Calculated properties

formula	space group	functional	result
AlAsS4	P-42c	r²SCAN+rVV10	m_e* (DOS) 1.3 mₑ; effective density of states in the conduction band at 300 K 3.6e+19 cm^-3; spacing of the two lowest CBs 0.38 eV; effective hole mass 1.5 mₑ; hole DOS mass m_dh 1.3 mₑ; N_v at 300 K 3.8e+19 cm^-3
YScSe₃	No. 5	r²SCAN+rVV10	m_e* (DOS) 0.58 mₑ; effective density of states in the conduction band at 300 K 1.1e+19 cm^-3; spacing of the two lowest CBs 1.04 eV; effective hole mass 0.46 mₑ; hole DOS mass m_dh 0.51 mₑ; N_v at 300 K 9e+18 cm^-3
Li₃Fe₂(PO₄)₂F₂	No. 2	r²SCAN+U	m_e* (DOS) 27 mₑ; effective density of states in the conduction band at 300 K 3.5e+21 cm^-3; energy separation to the next conduction band of the same spin 0.06 eV; hole DOS mass m_dh 25 mₑ; N_v at 300 K 3.1e+21 cm^-3; energy offset ΔE to the next same-spin valence band 1.08 eV
Rb₂LiBP₂	No. 12	r²SCAN+rVV10	m_e* (DOS) 1.5 mₑ; effective density of states in the conduction band at 300 K 4.4e+19 cm^-3; spacing of the two lowest CBs 0.54 eV; effective hole mass 1.1 mₑ; hole DOS mass m_dh 1.3 mₑ; N_v at 300 K 3.9e+19 cm^-3
Cs₂LiMoCl₆	No. 166	r²SCAN+U+rVV10	m_e* (DOS) 4.1 mₑ; effective density of states in the conduction band at 300 K 2.1e+20 cm^-3; energy separation to the next conduction band of the same spin 0.06 eV; effective hole mass 7.2 mₑ; hole DOS mass m_dh 6.1 mₑ; N_v at 300 K 3.8e+20 cm^-3
RbBiMo₂O₈	No. 14	r²SCAN	m_e* (DOS) 5.8 mₑ; effective density of states in the conduction band at 300 K 3.5e+20 cm^-3; spacing of the two lowest CBs 0.00 eV; effective hole mass 2.9 mₑ; hole DOS mass m_dh 5.4 mₑ; N_v at 300 K 3.1e+20 cm^-3
C₂₆H₂₉HgNO₃	No. 1	r²SCAN+rVV10	m_e* (DOS) 2.1 mₑ; effective density of states in the conduction band at 300 K 7.4e+19 cm^-3; spacing of the two lowest CBs 0.14 eV; effective hole mass 16 mₑ; hole DOS mass m_dh 10 mₑ; N_v at 300 K 8e+20 cm^-3
Y3SbO7	Cmcm	r²SCAN	m_e* (DOS) 0.58 mₑ; effective density of states in the conduction band at 300 K 1.1e+19 cm^-3; spacing of the two lowest CBs 1.36 eV; effective hole mass 1.6 mₑ; hole DOS mass m_dh 1.9 mₑ; N_v at 300 K 6.3e+19 cm^-3